First-principles data

r2SCAN+rVV10 predicts that the band of the bend of OH bonded to Si (mixed with the Si-O stretch of OH bonded to Si; the higher in wavenumber of 2 such; one mode per cell) at the reacting site before the step O-HfCl3* + HCOOH → O-HfCl2(O2CH)* + HCl (earlier: HfCl4 binds at O-H and loses Cl as HCl) on α-cristobalite SiO2(101) slab bearing 4.9 single silanols (≡Si-OH) per square nanometer of surface (slab model with a cell area of 1.6 nm²) has a relative weight of the specified vibration in the band of 57 %.
r2SCAN+rVV10 gives the band of the skeletal bend at C bonded to three C and N (mixed with the skeletal bend at Mo bonded to four N; rock of CH3 bonded to C; one mode per cell) at the reacting site after the step N-H* + Mo(NtBu)2(NMe2)2 → N-Mo(NtBu)2(NMe2)* + HNMe2 on β-Si3N4(0001) with surface densities of 6.0 nm⁻² for NH2 and 6.0 nm⁻² for NH (slab model with a cell area of 1.5 nm²) (remark: the product may have lower forms) a relative weight of the specified vibration in the band of 50 %.
r2SCAN+rVV10 gives the band of the rock of CH3 bonded to N (mixed with the antisymmetric N-C stretch of CH3 bonded to N; the 2nd highest in wavenumber of 3 such; 12 modes per cell) at the reacting site after the step Hf(NMe2)4 → Hf(NMe2)3* + NMe2* on Ru(0001) + 1/4 ML O (hcp hollows, 2×2) (slab model with a cell area of 1.0 nm²) (remark: the product may have lower forms) a relative weight of the specified vibration in the band of 78 %.
r2SCAN+rVV10 predicts that the band of the wag of H bonded to Mo and Si (one mode per cell) at the reacting site before the step SiH2* → SiH* + H* (earlier: SiH4 dissociates at its bond to H, then the fragment gives H to the face) on clean Mo(110) surface (slab model with a cell area of 1.1 nm²) has a relative weight of the specified vibration in the band of 75 %.